Computed values

(3OH + H2O)/AlN(0001) with one adsorbate on each top-layer Al, Br atom (no bond to the surface; accepting 3 H bonds from O) of reacted HBr (split into Br (with no bond to the surface) and H (on O)), 1.00 nm⁻² coverage / r2SCAN+rVV10 (remark: the slab has an unscreened polarization field; the surface is metastable, as it has a lower form; other products may be lower) / shortest hydrogen-bond length from H to its acceptor (accepted from O): 2.01 Å / height above the adsorbate-free surface's top heavy atom: 2.2 Å
a-Ta2O5 (4.7 OH/nm²), Cl atom (no bond to the surface; accepting 3 H bonds from O) of reacted SiCl4 (split into Cl3Si (on O) and Cl (with no bond to the surface)), 0.79 nm⁻² coverage / r2SCAN+rVV10 (remark: one small patch, and a learned potential made the glass; the surface is metastable, as it has a lower form; other products may be lower) / shortest hydrogen-bond length from H to its acceptor (accepted from O): 1.87 Å / height above the adsorbate-free surface's top heavy atom: 0.1 Å